First-principles data

At the r²SCAN+rVV10 level, orthorhombic BaSrCdAsP (Cmc2_1) shows a hole mass (along a) of 0.23 m_e, a hole mass (along b) of 0.70 m_e and a hole mass (along c) of 1.4 m_e.
At the HSE06 level, monoclinic KAc2TaO6 (C2/m) shows a calculated band gap of 5.25 eV.